First-principles data

compound & space group & case & theory & remark & E(pair) − E(isolated defects) [eV] \\
\hline
Ge14InSi3 & P31m, #157 & pair arrangement: intermediate & DFT (PBEsol) & doubtful: the cell, or its vacuum, may be too small for this result & -0.044 \\